We ran PBEsol ΔSCF on r²SCAN+rVV10 geometries on a Hf atom (bonded to 4 N, and to 3 Rh of the surface) of intact adsorbed Hf(NMe2)4 on bare (111)-oriented rhodium surface (coverage 1.01 × 10¹⁴ cm⁻²) (remark: not checked against measurements; less sure for a transition metal in a compound) and found that its core-level Hf 4f7/2 binding-energy shift (relative to Hf bonded to 4 N in gaseous Hf(NMe2)4, after adding the adsorbate-free surface's work function) is 0.25 eV.
When a Hf atom (in C6H19GaHfN3O2; bonded to O and 3 N) of the adsorbed product of the step Ga-O-H* + Hf(NMe2)4 → Ga-O-Hf(NMe2)3* + HNMe2 (earlier: GaMe3 binds at O-H and loses Me as CH4, then H2O replaces the grafted group's Me with OH, releasing CH4 (twice)) on low-cristobalite SiO2 (101) facet terminated by single silanols at 4.9/nm² (coverage 0.61 × 10¹⁴ cm⁻²) is calculated with PBEsol ΔSCF on r²SCAN+rVV10 geometries (remark: not checked against measurements; the product may have lower forms; less sure for a transition metal in a compound), the XPS chemical shift of Hf 4f7/2 with respect to Hf bonded to 4 N in TDMAHf vapor is 0.61 eV.
When a Hf atom (in Cl3Hf; bonded to 3 Cl, and to N and 2 O of the surface) of the adsorbed product of the step N-H* + HfCl4 → N-HfCl3* + HCl on amine-functionalized monoclinic HfO2(001) bearing 3.8 bridging NH2 and 3.8 bridging OH groups per square nanometer (coverage 0.95 × 10¹⁴ cm⁻²) is calculated with PBEsol ΔSCF on r²SCAN+rVV10 geometries (remark: its lab check passed, but had no case like this; the surface is metastable, as it has a lower form; the product may have lower forms; less sure for a transition metal in a compound), the Hf 4f7/2 BE shift from the substrate signal is 0.15 eV.
When a Hf atom (in C3H8HfN; bonded to N, and to 3 O of the surface) of the adsorbed product of the step O-H* + (O)2Hf(NEtMe)2* → (O)3Hf(NEtMe)* + HNEtMe (earlier: Hf(NEtMe)4 binds at O-H and loses NEtMe as HNEtMe, then the grafted group loses NEtMe as HNEtMe to another O-H) on hydroxylated α-Al2O3(0001), with 15.3 bridging OH per nm² (coverage 0.73 per nm²) is calculated with r²SCAN ΔSCF on r²SCAN+rVV10 geometries (remark: not checked against measurements; the product may have lower forms; less sure for a transition metal in a compound), the ΔBE(Hf 4f7/2) vs. Hf bonded to 4 N in Hf(NEtMe)4(g) is -0.52 eV, the initial-state part of the Hf 4f7/2 shift (relative to Hf bonded to 4 N in gaseous Hf(NEtMe)4) is -0.26 eV and the final-state (screening) part of the Hf 4f7/2 shift (relative to Hf bonded to 4 N in gaseous Hf(NEtMe)4) is -0.26 eV.